DFT results

| formula | space group | system | theory | remark | result |
|---|---|---|---|---|---|
| Au4Si | - | (110) thin film, about 8 Å thick, with Ag for the outermost Au | optB88-vdW | - | ionization potential (IP) 4.27 eV |
| Co5Rh2(11-20) | R-3m, rhombohedral | 3.8 Å film | DFT-PBEsol | - | DOS within ~0.2 eV of E_F 1.584 states/eV per atom; near-E_F spin polarization -48.30 %; highest spin moment of any atom 1.979 Bohr magnetons |
| AuS2Tl | P4/mbm, tetragonal | Co atom occupying an Au lattice site, 1 in 8 | BLYP | doubtful: it includes the strain energy of another functional's geometry | substitution energy E_sub -0.56 eV |
| ScHfIr2 | P4/mmm | (110) surface, 6.6 Å film | DFT-PBEsol | - | computed VBM–CBM gap 0.00 eV |
| fluorite-type PtSn2(110) | - | 11.4 Å film | WC | doubtful: it includes the strain energy of another functional's geometry | surface formation energy 0.74 J m-2 |
| RuAgO4 | C2/c | neutral He interstitial, 24-atom cell | DFT-HSE06 | - | DOS within ~0.4 eV of E_F 0.254 states/eV per atom |
| CNb2Sb | R-3m, rhombohedral | - | r2SCAN+SOC | - | DOS within ~0.2 eV of E_F 0.662 states/eV per atom; mean magnitude of the group velocity on the Fermi surface 4.265 10⁵ m/s |
| Cu7Si | Fm-3m, cubic | Ga atom occupying a Si lattice site, 1 in 4 | DFT-PBEsol | - | DOS within ~0.4 eV of E_F 0.291 states/eV per atom |
| Ge2O6Zr | - | (10-11) thin film, about 12 Å thick (on the ordered crystal's own axes) | DFT-HSE06 | - | ionization potential (IP) 8.26 eV |
| Nb2Rh9Zn | P4/mmm, tetragonal | - | DFT-HSE06 | - | DOS within ~0.4 eV of E_F 0.517 states/eV per atom; G_H 138.9 GPa; E_Hill 353.8 GPa; elastic modulus C11 403.4 GPa; elastic modulus C12 186.1 GPa; elastic modulus C13 195.9 GPa |
| BaCdOS(11-20) | P6_3mc, hexagonal | 8.3 Å film | DFT-r2SCAN | - | computed VBM–CBM gap 2.52 eV |
| Nb2Ta(001) | I4/mmm, tetragonal | 19.7 Å film | HISS+SOC | doubtful: it includes the strain energy of another functional's geometry | surface formation energy 2.55 J m-2 |
| Ge2N8SiZr3 | Imm2, orthorhombic | In atom occupying a Zr lattice site (6-fold site), 1 in 6 | HSE03 | - | computed E_gap (HOMO-LUMO) 0.000 eV |
| BaCu2Al | Pmmn | (010) surface, 13.9 Å film | DFT-HSE06 | doubtful: it includes the strain energy of another functional's geometry | surface formation energy 0.82 J m-2 |
| Cd3ZnS3Se | Amm2 | Mn substituting for Zn, 1 in 4 | DFT-HSE06 | - | computed largest eigenvalue gap in the neighborhood of the Fermi level 1.850 eV; computed E_gap (HOMO-LUMO) 1.850 eV; M_tot per cell 5 Bohr magnetons; highest spin moment of any atom 4.508 Bohr magnetons |
| CoSiY(100) | P4/nmm, tetragonal | 3.9 Å film | DFT-HSE06 | - | computed VBM–CBM gap 0.00 eV |